DFT results

Calculations on a surface Hf atom (bonded to 5 O and H, and to C of the adsorbate; 0.8 Å below the adsorbate-free surface's top heavy atom) beside intact adsorbed ZnEt2 on HfO2(001) (monoclinic, clean surface) (adsorbate coverage of 0.95 per nm²) with r2SCAN on r2SCAN+rVV10 geometries (remark: the surface is metastable, as it has a lower form) yield a Bader charge of Hf (ground state) of 2.58 e and a Bader charge of Hf (with the core hole, counting its charge) of 2.69 e. Calculations on a gain peak (mostly the O-H stretch of hydrogen-bonded OH bonded to Si; the lower in wavenumber of 2 such) in the infrared difference spectrum (after less before, reacting groups only, field normal to the surface, 20 cm-1 line width) of the step Sn-O-H* + HfCl4 → Sn-O-HfCl3* + HCl (earlier: SnCl4 binds at O-H and loses Cl as HCl, then H2O replaces the grafted group's Cl with OH, releasing HCl (three times)) on α-cristobalite SiO2(101) surface with 4.9 single silanol groups per nm² (cell covering 1.6 square nanometres) with r2SCAN+rVV10 (remark: not checked against measurements; the product may have lower forms) yield an infrared intensity gained (per cell, as that of one line of the same height) of 99 km/mol. With r2SCAN ΔSCF on r2SCAN+rVV10 geometries, we obtain for a C atom (in C8H13Pt; bonded to 3 C and Pt) of the adsorbed product of the step Pt(MeCp)Me3 → Pt(MeCp)Me2* + Me* on bare Rh(111) surface (adsorbate coverage of 1.01 per nm²) (remark: not checked against measurements; the product may have lower forms) an initial-state part of the C 1s shift (relative to C bonded to 3 C and Pt in gaseous Pt(MeCp)Me3, after adding the adsorbate-free surface's work function) of 1.34 eV. Calculations on an O atom (bonded to C, and to Al of the surface) of intact adsorbed CO2 on F-terminated amorphous Al2O3 (7.2 F nm⁻²) (adsorbate coverage of 0.90 per nm²) with r2SCAN on r2SCAN+rVV10 geometries (remark: one small patch, and a learned potential made the glass; the surface is metastable, as it has a lower form) yield a Bader charge of O (ground state) of -1.20 e, a Bader charge of O (with the core hole, counting its charge) of -0.66 e and an adsorbate's gain of Bader electrons with the core hole (which overstates the charge transfer) of 0.08. Calculations on interstitial Mn at the full screw dislocation core in Si [Fd-3m] (Burgers vector 1/2⟨110⟩, line along ⟨110⟩, core structure: glide set, reconstructed with a double period, one defect per 15.4 Å of line) with dielectric-dependent r2SCAN hybrid on r2SCAN geometries (remark: the same calculation in r2SCAN missed its lab check; the clean core has a lower form, which was corrected for) yield a binding energy to the dislocation (positive if they attract, charge +1) of 0.93 eV.